Simulation summary

| compound | symmetry | theory | remark | result |
|---|---|---|---|---|
| ZrCd6O8 | No. 225 | r²SCAN+D3(BJ) | doubtful | mean electronic relative permittivity 4.933; long-wavelength refractive index (mean over directions) 2.221 |
| Na3ScY2O6 | No. 12 | r²SCAN+D3(BJ) | - | mean electronic relative permittivity 3.426; long-wavelength refractive index (mean over directions) 1.851 |
| Sn3GeO8 | P-4m2 | LDA | - | mean electronic relative permittivity 4.020; long-wavelength refractive index (mean over directions) 2.005; birefringence (extraordinary less ordinary index) 0.012 |
| KICl | Cm | AM05 | - | mean electronic relative permittivity 3.265; long-wavelength refractive index (mean over directions) 1.807 |
| Ga4SiGeTe2 | No. 82 | PBEsol | doubtful | mean electronic relative permittivity 15.65; long-wavelength refractive index (mean over directions) 3.957 |
| SnCaK2GeS4 | No. 8 | PBEsol | doubtful | mean electronic relative permittivity 6.984; long-wavelength refractive index (mean over directions) 2.643 |
| SnCaSr2Se4 | No. 10 | PBEsol | - | mean electronic relative permittivity 7.330; long-wavelength refractive index (mean over directions) 2.707 |
| MgAs2 | No. 98 | PBEsol | doubtful | mean electronic relative permittivity 11.96; long-wavelength refractive index (mean over directions) 3.459 |